Computed values

DFT-HSE06 gives Mg5Hg2S6Se [Imm2] a volumetric mass density of 3.912 g cm⁻³, a mean distance to the closest neighbouring atom of 2.487 Å, a lattice constant a of 4.095 Å, a lattice constant b of 4.099 Å, a length of lattice vector c of 40.16 Å and a mean bond length between the Mg site and its 4 nearest neighbours of 2.472 Å.

DFT-r2SCAN gives MgAu6In [P-6m2] a volumetric mass density of 15.37 g cm⁻³, a mean distance to the closest neighbouring atom of 2.904 Å, a lattice constant a of 5.843 Å, a length of lattice vector c of 4.828 Å and a mean bond length between the Au site and its 12 nearest neighbours of 2.934 Å.

r2SCAN+rVV10 predicts that ZrGeS3Te [P3m1] has a volumetric mass density of 4.632 g cm⁻³, a mean distance to the closest neighbouring atom of 2.555 Å, a lattice constant a of 3.609 Å, a length of lattice vector c of 12.32 Å and a mean bond length between the Ge site and its 6 nearest neighbours of 2.474 Å.

DFT-HSE06 predicts that In3BP4 [Pmm2] has a volumetric mass density of 4.628 g cm⁻³, a mean distance to the closest neighbouring atom of 2.272 Å, a lattice constant a of 3.875 Å, a lattice constant b of 7.863 Å, a length of lattice vector c of 5.642 Å and a mean bond length between the In site and its 4 nearest neighbours of 2.531 Å.

DFT-r2SCAN predicts that KCa2TaO5 [Immm] has a volumetric mass density of 4.887 g cm⁻³, a mean distance to the closest neighbouring atom of 2.157 Å, a lattice constant a of 3.955 Å, a lattice constant b of 5.954 Å, a length of lattice vector c of 10.97 Å and a mean bond length between the K site and its 10 nearest neighbours of 2.969 Å.

r2SCAN+rVV10 predicts that Tl4CuAg3S4 [I-42m] has a volumetric mass density of 8.214 g cm⁻³, a mean distance to the closest neighbouring atom of 2.714 Å, a lattice constant a of 5.807 Å, a length of lattice vector c of 15.98 Å, an average distance d_avg from Cu to the 4 nearest atoms of 2.469 Å and an average distance d_avg from Ag to the 4 nearest atoms of 2.647 Å.

DFT-r2SCAN predicts that ordered In0.8Ga0.2As [I-4] has a volumetric mass density of 5.508 g cm⁻³, a mean distance to the closest neighbouring atom of 2.552 Å, a lattice constant a of 9.512 Å, a length of lattice vector c of 6.022 Å and a mean bond length between the As site and its 4 nearest neighbours of 2.608 Å.

DFT-PBEsol gives Rb2PtF6 (rubidium hexafluoroplatinate(IV)) [Fm-3m] a volumetric mass density of 5.030 g cm⁻³, a mean distance to the closest neighbouring atom of 2.191 Å, a lattice constant a of 8.590 Å and a F-site bond distance averaged over the first neighbor shell of 1.947 Å.